Task: estimate the RPBE + Boltzmann transport result for Nb (niobium metal) [Im-3m] (remark: the phonons aren't converged; the mean free path is too short for Boltzmann transport to be reliable).
Answer: electron mean free path λ at 295 K, from the ρλ product and the phonon-limited resistivity 2.27 nm and current-weighted electron MFP at 295 K 2.64 nm

Task: estimate the PBEsol + Boltzmann transport result for LiCu2Si [Fm-3m] (remark: the same calculation in r2SCAN missed its lab check).
Answer: electron mean free path λ at 295 K, from the ρλ product and the phonon-limited resistivity 17.6 nm and current-weighted electron MFP at 295 K 19.3 nm

Task: estimate the RPBE + Boltzmann transport result for CaNi2P2 [I4/mmm] (remark: the same calculation in r2SCAN missed its lab check).
Answer: a-axis electron mean free path at 295 K, ρλ/ρ_ph 7.36 nm, phonon-limited electron mean free path at 295 K along the c axis, calculated as ρλ divided by the phonon-limited resistivity 10.3 nm, current-weighted electron mean free path along the a axis at 295 K 8.83 nm and current-weighted average electronic mean free path in the c direction at 295 K 11.2 nm

Q: What does RPBE + Boltzmann transport give for BaAg5 [P6/mmm] (remark: the same calculation in r2SCAN missed its lab check)?
A: The a-axis electron mean free path at 295 K, ρλ/ρ_ph is 6.28 nm, the phonon-limited electron mean free path at 295 K along the c axis, calculated as ρλ divided by the phonon-limited resistivity is 7.93 nm, the current-weighted electron mean free path along the a axis at 295 K is 7.44 nm and the current-weighted average electronic mean free path in the c direction at 295 K is 8.39 nm.

Q: What does RPBE + Boltzmann transport give for cubic Laves phase ZrMo2 (remark: the same calculation in r2SCAN missed its lab check)?
A: The electron mean free path λ at 295 K, from the ρλ product and the phonon-limited resistivity is 8.93 nm and the current-weighted electron MFP at 295 K is 9.74 nm.

Task: estimate the r2SCAN + spin-orbit coupling + Boltzmann transport result for SrNi3Ge2 [P6_3/mmc] (remark: the same calculation in r2SCAN missed its lab check).
Answer: a-axis electron mean free path at 295 K, ρλ/ρ_ph 10.7 nm, phonon-limited electron mean free path at 295 K along the c axis, calculated as ρλ divided by the phonon-limited resistivity 5.95 nm, current-weighted electron mean free path along the a axis at 295 K 11.1 nm and current-weighted average electronic mean free path in the c direction at 295 K 8.24 nm

Task: estimate the r2SCAN + spin-orbit coupling + Boltzmann transport result for NiAs-type CuSn [P6_3/mmc] (remark: the same calculation in r2SCAN missed its lab check).
Answer: a-axis electron mean free path at 295 K, ρλ/ρ_ph 15.9 nm, phonon-limited electron mean free path at 295 K along the c axis, calculated as ρλ divided by the phonon-limited resistivity 14.0 nm, current-weighted electron mean free path along the a axis at 295 K 16.4 nm and current-weighted average electronic mean free path in the c direction at 295 K 15.5 nm

Q: What does RPBE + Boltzmann transport give for hcp Mg [P63/mmc]?
A: The a-axis electron mean free path at 295 K, ρλ/ρ_ph is 23.3 nm, the phonon-limited electron mean free path at 295 K along the c axis, calculated as ρλ divided by the phonon-limited resistivity is 25.1 nm, the current-weighted electron mean free path along the a axis at 295 K is 24.7 nm and the current-weighted average electronic mean free path in the c direction at 295 K is 26.1 nm.

Task: estimate the RPBE + Boltzmann transport result for B2 RhAl [Pm-3m] (remark: the same calculation in r2SCAN missed its lab check).
Answer: electron mean free path λ at 295 K, from the ρλ product and the phonon-limited resistivity 34.9 nm and current-weighted electron MFP at 295 K 50.1 nm

Task: estimate the RPBE + Boltzmann transport result for CaCu2Ge2 [I4/mmm] (remark: the same calculation in r2SCAN missed its lab check).
Answer: a-axis electron mean free path at 295 K, ρλ/ρ_ph 10.8 nm, phonon-limited electron mean free path at 295 K along the c axis, calculated as ρλ divided by the phonon-limited resistivity 12.6 nm, current-weighted electron mean free path along the a axis at 295 K 11.4 nm and current-weighted average electronic mean free path in the c direction at 295 K 12.7 nm

Q: What does PBEsol + Boltzmann transport give for YAu2 [I4/mmm] (remark: the same calculation in r2SCAN missed its lab check)?
A: The a-axis electron mean free path at 295 K, ρλ/ρ_ph is 15.0 nm, the phonon-limited electron mean free path at 295 K along the c axis, calculated as ρλ divided by the phonon-limited resistivity is 15.9 nm, the current-weighted electron mean free path along the a axis at 295 K is 16.0 nm and the current-weighted average electronic mean free path in the c direction at 295 K is 16.8 nm.

Q: What does RPBE + Boltzmann transport give for tetragonal yttrium dicarbide [I4/mmm] (remark: the same calculation in r2SCAN missed its lab check)?
A: The a-axis electron mean free path at 295 K, ρλ/ρ_ph is 5.84 nm, the phonon-limited electron mean free path at 295 K along the c axis, calculated as ρλ divided by the phonon-limited resistivity is 7.10 nm, the current-weighted electron mean free path along the a axis at 295 K is 6.35 nm and the current-weighted average electronic mean free path in the c direction at 295 K is 7.07 nm.

Task: estimate the r2SCAN + Boltzmann transport result for L21 Ni2HfAl (remark: this method missed its lab check; the mean free path is too short for Boltzmann transport to be reliable).
Answer: electron mean free path λ at 295 K, from the ρλ product and the phonon-limited resistivity 2.46 nm and current-weighted electron MFP at 295 K 2.92 nm

Task: estimate the r2SCAN + Boltzmann transport result for fcc copper.
Answer: electron mean free path λ at 295 K, from the ρλ product and the phonon-limited resistivity 39.6 nm and current-weighted electron MFP at 295 K 40.8 nm

Q: What does PBEsol + Boltzmann transport give for LiRuGa2 [Fm-3m] (remark: the same calculation in r2SCAN missed its lab check)?
A: The electron mean free path λ at 295 K, from the ρλ product and the phonon-limited resistivity is 4.64 nm and the current-weighted electron MFP at 295 K is 5.06 nm.

Task: estimate the PBEsol + Boltzmann transport result for Pd5AgP [P4/mmm] (remark: the same calculation in r2SCAN missed its lab check).
Answer: a-axis electron mean free path at 295 K, ρλ/ρ_ph 13.6 nm, phonon-limited electron mean free path at 295 K along the c axis, calculated as ρλ divided by the phonon-limited resistivity 11.7 nm, current-weighted electron mean free path along the a axis at 295 K 14.9 nm and current-weighted average electronic mean free path in the c direction at 295 K 13.0 nm